First-principles data

## hexagonal Fe1 I3 Rb1 (space group P6_3/mmc), parallel (FM) spin order
MS1 results
largest local magnetic moment (spin contribution): 3.466 μB